r2SCAN run on Sr3CaNb2O9 in P21/c finished: elastic stiffness C11 = 207 GPa, elastic stiffness C12 = 94.4 GPa, elastic stiffness C13 = 83.8 GPa, elastic stiffness C22 = 209 GPa, elastic stiffness C23 = 87.8 GPa, elastic stiffness C33 = 234 GPa
r2SCAN run on Pd8Cu2Bi in C2/m finished: perceptual lightness L* = 82, a* coordinate in CIELAB color space = 1, CIE 1976 b* coordinate = 4, CIELAB chroma C* = 4